First-principles data

According to PET-OMat-S (machine-learned potential), a neutral Mo-on-Te antisite defect in ordered MoS₁.₅Te₀.₅ in P3m1 (supercell size: 24 atoms, reference: pure elements) (remark: doubtful: it includes the strain energy of another functional's geometry) has a ΔEf of 3.46 eV.